crystal; case; method; remark; initial-state O 1s binding-energy shift (relative to its element's mean in the defect-free film) [eV]; initial-state O 1s binding-energy shift (relative to the same atom without the defect) [eV]
InGaZnO4 (amorphous, quench rate = 270 K/ps); "O atom (neighbours Ga at 1.81 Å (which has 3 O), Zn at 2.00 Å (4 O), In at 2.07 Å (6 O); 2.91 Å from the defect) at interstitial H (charge -1; as H on metal; nearest metals Ga at 1.6 Å, Zn at 3.0 Å, In at 3.0 Å, Zn at 3.1 Å and Ga at 3.2 Å)"; r2SCAN meta-GGA; "not checked against measurements; a learned potential made the glass; usually not the lowest form at this charge; includes a lasting rearrangement of the glass; without the cell's charged background, about 0.2 eV higher per unit of positive charge; with the core hole its sign may differ"; -0.20; 0.24